Simulation summary

* ZrNb3C4 (Pm-3m): SCAN+rVV10 density of states within about 0.2 eV of the Fermi energy 0.310 states/eV per atom
* monoclinic Pb2Y (P21/m, no. 11): optB88-vdW (remark: doubtful) density of states within about 0.4 eV of the Fermi energy 0.572 states/eV per atom
* monoclinic Ba5Te3SSe (Cm, no. 8), +1.8% shear strain between [001] and [010]: DFT-HSE06 (remark: without LO-TO splitting) maximum zone-center phonon frequency (no LO-TO splitting) 168 cm⁻¹
* orthorhombic Al3RhIr2 (Cmmm, no. 65): DFT-r2SCAN average volume per atom 13.3 Å³ per atom
* LaSc2O4I (P4/mmm): DFT-HSE06 lowest zone-center optical phonon frequency (negative if imaginary) -50.30 cm⁻¹
* HfS (P63/mmc), on the lattice of TiS: DFT-PBEsol (remark: without LO-TO splitting) maximum zone-center phonon frequency (no LO-TO splitting) 459 cm⁻¹
* rhombohedral FeAlB2O6 (R-3, no. 148): PET-OMat-S (machine-learned potential) (remark: not the ground state) Hill-averaged shear modulus GH 114.3 GPa, polycrystalline Young's modulus (Hill) 286.3 GPa, elastic constant C11 436.5 GPa, elastic constant C12 136.9 GPa, elastic constant C13 86.26 GPa, elastic constant C33 289.7 GPa
* tetragonal Li2KRbSe2 (P4mm, no. 99): r2SCAN+rVV10 formation energy -1.40 eV atom⁻¹
* rhombohedral HfZnO3 (R-3, no. 148): DFT-PBEsol lowest zone-center optical phonon frequency (negative if imaginary) 107.3 cm⁻¹, mean clamped-ion dielectric constant 4.774, static refractive index n(0) averaged over directions 2.185, extraordinary minus ordinary refractive index -0.132
* hexagonal sodium yttrium oxide (P63/mmc, no. 194), -1% uniaxial strain along [11-20]: DFT-r2SCAN strain averaged over the two transverse directions 0.203 %
* tetragonal GaZn3Ba (I4mm, no. 107): DFT-PBEsol density of states within about 0.4 eV of the Fermi energy 0.568 states/eV per atom, Hill-averaged shear modulus GH 24.69 GPa, polycrystalline Young's modulus (Hill) 64.18 GPa, elastic constant C11 104.1 GPa, elastic constant C12 12.67 GPa, elastic constant C13 43.88 GPa
* trigonal Sb5AlN3P3 (P3m1, no. 156), on the lattice of In5AlN3P3: DFT-r2SCAN (remark: without LO-TO splitting) maximum zone-center phonon frequency (no LO-TO splitting) 658 cm⁻¹
* monoclinic Al2Na2OSe3 (C2, no. 5): r2SCAN+D4 average volume per atom 21.7 Å³ per atom
* orthorhombic GaCd2AgO4 (Pmn21, no. 31): HISS calculated band gap 2.30 eV
* hexagonal In2LiPtTi2 (P-6m2, no. 187): MACE-MPA-0 (machine-learned potential) K0 98 GPa
* Ba2As (I4/mmm), +1.5% biaxial strain in the (100) plane: HSE03 calculated band gap 0.00 eV